DFT results

HfBe2 (Fd-3m) / r2SCAN / ρ: 8.45 g cm⁻³ / decomposition energy (negative if stable): 98 meV atom⁻¹ / energy of cohesion: 4.76 eV/atom / DOS at EF: 0.42 per eV per atom [measured: HfBe2 (P6/mmm): density = 8.322 g/cm³ (X-ray density)]
Li2Al3 (I41/amd) / r2SCAN / ρ: 1.73 g cm⁻³ / decomposition energy (negative if stable): 81 meV atom⁻¹ / energy of cohesion: 2.86 eV/atom / DOS at EF: 0.27 per eV per atom
SrGeH (Cmcm) / r2SCAN / magnetization M: 0.00 Bohr magnetons per atom
Li3SmSb2 (P-3m1) / r2SCAN / volume per atom: 22.0 Å^3/atom
BaNbS3 (P63/mmc) / r²SCAN+rVV10 / optical transmission window width above the lowest-energy plasmon: 0.53 eV / hyperbolic bandwidth: 0.37 eV / C*ab: 8 / CIE 1976 lightness (L*): 64 / CIELAB a*: -3 / b* color value (+ yellow, − blue): 7
elpasolite K2LiScF6 (Fm-3m), temperature: 300 / Boltzmann equation in PET-MAD (on a structure that the potential relaxed and DFT didn't) / mean free path above which phonons carry half of the heat at 300 K (Boltzmann transport, machine-learned potential): 1.9 nm
Y5S7 (C2/m) / r²SCAN, from the optical spectrum / plasma frequency ωp of the free electrons: 2.15 eV
LaTeCl (P4/nmm) / r²SCAN+rVV10 / calculated Eg^dir: 0.90 eV
LiCaSBr (P4/nmm) / r2SCAN / heat of formation: -2.08 eV/atom
LaW3O9 (P4/mmm) / r2SCAN / √⟨v_F²⟩: 5.57 10⁵ m/s
BiI2Cl (Immm) / r²SCAN+D4 / volume per atom: 39.8 Å^3/atom
KLiCdO2 (P21/c) / r²SCAN+rVV10 / magnetization M: 0.00 Bohr magnetons per atom
KNbO2(OH)2 (Ama2) / r2SCAN / ρ: 3.76 g cm⁻³ / decomposition energy (negative if stable): 30 meV atom⁻¹ / energy of cohesion: 5.01 eV/atom
YI3 (yttrium iodide) (R-3) / HSE06 / calculated Eg^dir: 3.99 eV
Ag2SeI6 (C2/m) / r2SCAN / electronic contribution to the dielectric constant: 9.51
SrIn6 (P4/nbm) / r2SCAN / hyperbolic bandwidth: 0.00 eV / C*ab: 2 / CIE 1976 lightness (L*): 87 / CIELAB a*: -1 / b* color value (+ yellow, − blue): -1 / minimum principal-axis plasma energy ħω_p,min: 3.03 eV